* SrSiO₃ (strontium metasilicate) (space group Pm-3m, #221), H replacing O (H_O), 1 in 24: r²SCAN+D3(BJ) net spin moment of the cell 1 μB, largest spin moment on one atom 0.160 μB
* CuRhF₆ (space group P-31c, #163), O replacing F (O_F), 8.33% O: r²SCAN+D3(BJ) (remark: doubtful: the cells may be in different spin or electronic states, so their differences needn't come from the stated change) net spin moment of the cell 3 μB, largest spin moment on one atom 0.900 μB
* thortveitite-type indium disilicate, Li replacing Si (Li_Si), 1 in 6: DFT-PBEsol net spin moment of the cell 3 μB, largest spin moment on one atom 0.641 μB
* Al₅Sb₃Te₃ (space group Pm, #6), P replacing Te (P_Te) (2-fold site), 1 in 9: r²SCAN+rVV10 net spin moment of the cell 1 μB, largest spin moment on one atom 0.415 μB